First-principles data

At the RPBE on r2SCAN+rVV10 geometries level, an orthorhombic (Pca2_1) Hf0.5Zr0.5O2(001) ferroelectric capacitor with Ti-terminated TiN(111) electrodes at zero bias (8 cation planes thick, ordered alloy, rock-salt TiN strained to fit the film, abrupt single-domain model, polarization counted from cubic fluorite, with Zr in place of all the outermost cations at its top interface, polarized toward the top interface) (remark: the same calculation in HSE06 missed its lab check; electrons in the film probably pin an interface's barrier) shows a Schottky barrier for electrons Φ_Bn (P away from the contact) of 0.73 eV, an electron injection barrier at the electrode to which the polarization points of 0.32 eV, a hole Schottky barrier height with polarization pointing away from the interface of 3.41 eV and a p-type Schottky barrier with polarisation pointing towards the interface of 3.83 eV.